{"compound": "β-Si3N4(0001) with 6.0 OH and 6.0 NH per nm², after adsorbing 4.0 HF per nm²", "system": "1.50 nm² cell", "method": "r2SCAN+rVV10", "remark": "a rebuilt layer, which a real surface needn't reach; from a provisional projection; the starting surface has a lower form", "⟨ICOHP⟩ of H–N bonds, added H bound to 1 N [eV]": -8.93, "ICOBI bond index of the H–N bonds, averaged over added H with N coordination number 1": 0.87}
{"compound": "GaN(10-10), with one NH2 on each top Ga and one H on each top N, after adsorbing 8.1 HF per nm²", "system": "0.99 nm² cell", "method": "r2SCAN+rVV10", "remark": "from a provisional projection", "⟨ICOHP⟩ of H–N bonds, added H bound to 1 N [eV]": -8.50, "ICOBI bond index of the H–N bonds, averaged over added H with N coordination number 1": 0.80}